Calculated properties

We ran r²SCAN+rVV10 on HF on NH-covered TiN(111) (θ = 1 ML NH, next-layer N sites) (coverage 1.08 × 10¹⁴ cm⁻², molecular state) (remark: not checked against measurements; an idealized termination) and found that its binding energy to the surface (negative if bound) is -0.50 eV.